Simulation summary

formula, system, functional, remark, surface stress along the 3.01 Å cell edge (tensile positive) [N/m], surface stress in the in-plane direction orthogonal to the 3.01 Å edge of the surface cell (positive values tensile) [N/m], magnitude of the surface shear stress along the 3.01 Å cell edge [N/m]
free-standing rock-salt (Fm-3m) ZnO(110) slab with 9 cation layers, bare, r2SCAN+rVV10, not checked against measurements, -2.38, 6.92, 0.01